Simulation summary

ZrZn₂Ga intermetallic in P4/mmm by r²SCAN -> computed energy gap 0.0 eV
dithallium trioxide in R-3c by r²SCAN -> calculated density 10.54 g/cm3, energy above the convex hull of competing phases 23 meV atom⁻¹, cohesive energy of the solid 3.30 eV atom⁻¹, DOS at the Fermi level 0.04 per eV per atom; vs observed: Tl2O3 (Ia-3): density = 10.19 g/cm³ (black oxide), cohesive energy = 3.12 eV per atom (heats of formation)